Calculated properties

At the MACE-MPA-0 (machine-learned potential) level, Au_Ir (next to 10 Ir and 2 Rh) in Ir₇Rh (Fm3̄m) (1 out of 28) shows a ΔE_sub of 1.26 eV.
According to BEEF-vdW, Ni₁₂Zn₃Ge (Im3̄m) has a calculated E_gap of 0.00 eV.
According to PBEsol, SrRuIrO₆ (P312) has a density of states within about 0.4 eV of the Fermi energy of 0.586 states/eV per atom, a spin polarization near E_F of 13.87 % and a largest local spin magnetic moment μ_spin of 0.785 Bohr magnetons.
According to r2SCAN+D3(BJ), Snᵢ[0] in Sn₃Pt₂S₁₀ (P3̄m1) (simulation box of 45 atoms) (remark: doubtful) has a M_tot per cell of 0.229 Bohr magnetons and a largest local spin magnetic moment μ_spin of 0.019 Bohr magnetons.
According to r²SCAN, the (10-10) surface of Au3Cu3Ga (P63/m) (12.5 Å film) has a surface energy of 1.06 J/m².
According to PBEsol, the (0001) surface of Rh₂Cu₂Zn₃ (R3̄m) (d_slab = 18.1 Å) has a density of states within about 0.2 eV of the Fermi energy of 0.506 states/eV per atom.
At the AM05 level, the (100) surface of Zr₂Ni₂Sb (P4/mbm) (d_slab = 10.2 Å) shows a work function φ of 3.00 eV.
According to AM05, Ti5Ge (Cmmm) has a calculated E_gap of 0.00 eV.